Calculated properties

| Crystal | Symmetry | Case | Theory | Remark | Result |
|---|---|---|---|---|---|
| amorphous gallium zinc oxide with an atomic Ga:Zn ratio of 1:5 | - | Zn atom (with a share of the trapped electrons; neighbours O at 1.99, 2.01 and 2.09 Å; nearest metal Ga at 2.40 Å; 1.73 Å from the defect) at an O vacancy (charge 0; the missing O was bonded to 1 Ga and 3 Zn; nearest metals Ga at 1.4 Å, Zn at 1.7 Å, Zn at 2.0 Å, Zn at 2.3 Å and Zn at 3.4 Å) | LAK on r2SCAN geometries | such values missed their lab check; a learned potential made the glass; the sign means little, as η is near 1 | ⁶⁷Zn NQCC (C_Q) -16.0 MHz; EFG asymmetry parameter η 0.91 |
| initially bare NiSi(010), in the setting Pnma, whose b is the shortest axis, after adsorbing 7.1 N per nm² | - | 1.13 nm² cell | r2SCAN+rVV10 | a rebuilt layer, which a real surface needn't reach; from a provisional projection; the starting surface has a lower form | N–Ni ICOHP averaged over added N coordinated to 2 Ni and 2 Si -1.59 eV; ICOBI N–Ni bond order averaged over added N with 2 Ni and 2 Si neighbors 0.22; N–Si ICOHP averaged over added N coordinated to 2 Ni and 2 Si -8.66 eV; average ICOBI bond order of the N–Si bonds of added N bonded to 2 Ni and 2 Si 0.90 |
| amorphous phase of GeSe2 | - | reaction Se-Se + HCl → Se-Cl + H-Se of one molecule with one Se-Se bond, at one 2.34 Å bond picked for a low transition state and for a low product, with the attacked Se bonded to 1 Se and 1 Ge, and the leaving Se to 1 Se and 1 Ge at an angle of 101° to the bond | transition-state theory on r2SCAN+rVV10 | not checked against measurements; a learned potential made the glass; other bonds change too; may be several orders of magnitude too high; the highest of 2 saddles; the attacked bond doesn't fully break; counted from a lower form of the glass; no tunnelling or back reaction | log10 per-bond rate (s⁻¹, equilibrated with 1 bar of gas, 25 °C) -10.4 |
| amorphous gallium zinc oxide with an atomic Ga:Zn ratio of 5:1 | - | O atom (neighbours Ga at 1.84 Å (which has 4 O), Zn at 2.04 Å (3 O), Zn at 2.06 Å (4 O), Zn at 2.10 Å (5 O); 2.65 Å from the defect) at an O vacancy (charge 0; the missing O was bonded to 1 Ga and 2 Zn; nearest metals Ga at 1.5 Å, Zn at 1.6 Å, Zn at 2.5 Å, Ga at 3.2 Å and Ga at 3.5 Å), broadening of 1 eV, energy axis shifted so the ZnO peak matches experiment | r2SCAN with a full core hole | such values missed their lab check; a learned potential made the glass | oxygen K-edge XAS onset (0.25 Mb cross-section threshold) 532.22 eV; O K-edge XAS centroid (528–548 eV) 538.48 eV; photon energy of the 1st of 5 absorption maxima at the oxygen K edge 533.7 eV; absorption peak position E_peak at the O K edge (peak 2 of 5) 535.3 eV; energy of the 3rd of 5 peaks in the O K-edge XAS spectrum 538.1 eV; X-ray absorption peak energy E_p (O K edge, 4th of 5 peaks) 541.3 eV |
| α-quartz SiO2(0001) with 9.7 geminal silanols per nm², after 9.7 exchanges per nm² of OH for Cl | - | one impact of a neutral 50 eV Ar atom, incident along the normal, aimed at a point 0.1 Å from the highest Si atom, on a line that passes 1.31 Å from Cl 1.5 Å above the top and 0.10 Å from Si at the top, slab at 0 K, depths below the host's highest atom, negative above it | r2SCAN molecular dynamics | one trajectory, not a mean | PE gain (t = 0.8 fs) 0.00 eV; PE gain (t = 5 fs) 0.09 eV; PE gain (t = 9.2 fs) 0.95 eV; PE gain (t = 13.4 fs) 4.91 eV; PE gain (t = 17.8 fs) 12.11 eV; PE gain (t = 23.7 fs) 13.19 eV |
| MgCp2 adsorbed on hydroxylated rutile SnO2(110), with 4.7 terminal OH and 4.7 bridging OH per nm² | - | not dissociated, surface concentration 0.78E14 cm-2 | rev-vdW-DF2//r2SCAN+rVV10 | not checked against measurements; partly dissociated, with a bond stretched by over 18%; the gap nearly closes, so it's sensitive to the cell and method; depends on the slab's thickness | adsorption energy E_ads (negative = exothermic) -1.13 eV |
| amorphous indium gallium zinc oxide with an atomic ratio of In:Ga:Zn = 2:1:2 | - | In atom (bonded to 5 O; to 4 O without the defect; 3.53 Å from the defect) at an O vacancy holding one H (charge +1; as H on metal; the missing O was bonded to 2 In and 1 Zn; nearest metals In at 2.0 Å, Zn at 2.1 Å, In at 2.1 Å, Zn at 2.9 Å and Ga at 3.6 Å) | HSE06 on r2SCAN geometries | such values missed their lab check, which had only other elements; a learned potential made the glass | QCC C_Q for In-115 241 MHz |
| amorphous In-Ga-Zn oxide (In:Ga:Zn = 3:2:1) | - | O atom (neighbours In at 2.09 Å (which has 6 O), In at 2.12 Å (6 O), In at 2.32 Å (6 O), In at 2.33 Å (5 O)), defect-free, quenched sample 8, 1 eV broadening, energy scale calibrated to ZnO's measured peak | r2SCAN with half a core hole | such values missed their lab check; a learned potential made the glass | oxygen K-edge XAS onset (0.25 Mb cross-section threshold) 531.23 eV; O K-edge XAS centroid (528–548 eV) 538.31 eV; photon energy of the 1st of 3 absorption maxima at the oxygen K edge 533.3 eV; absorption peak position E_peak at the O K edge (peak 2 of 3) 538.4 eV; energy of the 3rd of 3 peaks in the O K-edge XAS spectrum 543.8 eV |
| gaseous ZnEt(nBu) | - | name: butyl(ethyl)zinc | G0W0@ωB97X-D3(BJ)//ωB97X-D3(BJ) | not checked against measurements | negative of the energy of occupied level 14 relative to vacuum, counted from the highest, degenerate levels grouped 19.0 eV; negative of the energy of occupied level 15 relative to vacuum, counted from the highest, degenerate levels grouped 19.7 eV; negative of the energy of occupied level 16 relative to vacuum, counted from the highest, degenerate levels grouped 20.4 eV; negative of the energy of occupied level 17 relative to vacuum, counted from the highest, degenerate levels grouped 22.9 eV; negative of the energy of occupied level 18 relative to vacuum, counted from the highest, degenerate levels grouped 23.6 eV; negative of the energy of occupied level 19 relative to vacuum, counted from the highest, degenerate levels grouped 25.0 eV |
| m-zirconia | - | hafnium–tantalum defect pair (Hf_Zr–Ta_Zr), charge 0, spin 1/2, about C1 symmetry, nucleus: Hf with 7 O at 2.05 to 2.26 Å, part of the defect, 3.45 Å from the atom with the most spin | HSE06 hybrid DFT | hardly checked against measurements for such a metal; the isotropic part lacks core polarization | isotropic component of the ¹⁷⁷Hf hyperfine tensor 0.95 MHz; dipolar ¹⁷⁷Hf hyperfine coupling constant T (A∥ = a_iso + 2T) -0.09 MHz |
| amorphous gallium zinc oxide with an atomic Ga:Zn ratio of 1:2 | - | Zn atom (with a share of the trapped electrons; neighbours O at 1.91, 2.05 and 2.31 Å; nearest metal Zn at 2.34 Å; 4.9 Å from the defect) at interstitial H (charge -1; as a hydroxyl; nearest metals Zn at 2.4 Å, Zn at 2.4 Å, Zn at 2.4 Å, Zn at 2.7 Å and Ga at 2.9 Å) | HSE06 on r2SCAN geometries | such values missed their lab check; a learned potential made the glass; it may ionize in a larger cell; metals trap two of the electrons, and in HSE06 such forms are almost never as stable as charge +1; includes a lasting rearrangement of the glass; the sign means little, as η is near 1 | ⁶⁷Zn NQCC (C_Q) -30.7 MHz; EFG asymmetry parameter η 0.93 |
| Al vacancy close to the SiO2/Al0.25Ga0.75N interface for the two polar orientations of Al0.25Ga0.75N | - | IF 1, metal-face (0001) Al0.25Ga0.75N against SiO2, depth 5.8 Å in Al0.25Ga0.75N, NN: 4 N | TASK | one site in one model; the same calculation in HSE06 missed its lab check | E(0/-1) − E_V, with E_V of Al0.25Ga0.75N 1.07 eV |
| monoclinic InGaZnO4 (IGZO) | #10 | hafnium–zinc defect pair (Hf_In–Zn_Ga), Ga and Zn ordered in rows, charge +1, spin 1/2, on the In site with 6 O at a mean 2.19 Å, about Cs symmetry, nucleus: Zn with 4 O at 1.96 to 1.99 Å, part of the defect, 2.64 Å from the atom with the most spin | r2SCAN on HSE06 geometries | the isotropic part lacks core polarization | isotropic hyperfine coupling constant of ⁶⁷Zn -12.5 MHz; axial component (A∥ − A_iso)/2 of the ⁶⁷Zn hyperfine tensor 2.36 MHz |
| orthorhombic TiSi2 (titanium disilicide) | #63 | diffusion of interstitial beryllium, a < c < b | r2SCAN meta-GGA | not checked against measurements | diffusion barrier along [001] 2.36 eV; in-plane migration barrier, (010) plane 2.44 eV; barrier to long-range 3D migration 2.85 eV; dissolution energy of Be at the rate-limiting saddle point (reference: bulk beryllium) 4.03 eV |
| polar orthorhombic Hf0.5Zr0.5O2 (space group 29) with cation-site Y at 12.5% and compensating O vacancies on 3.12% of the O sublattice | - | (111) film under +2% biaxial strain, one quasirandom Hf14Zr14Y4O62 supercell, lowest of the unconstrained polarization-reversal paths found, 32 f.u. reversed | r2SCAN+rVV10 | the polar phase is strongly distorted | volume per cation site at the transition state 34.82 Å3; theoretical E_g (at the transition state) 3.87 eV |
| unbroken Si-O bond near the interface of monoclinic HfO2(001) on top of amorphous SiO2 | - | 0.6 Å into the amorphous SiO2 from interface 1, total charge 0, reaction: Si-O + NH3 → Si-NH2 + H-O | r2SCAN+rVV10 | one path at one site in one model; the bonds that change differ from those named; more than one step, with one saddle converged; not checked against measurements | activation barrier in the forward direction 1.56 eV; reverse reaction barrier 1.23 eV |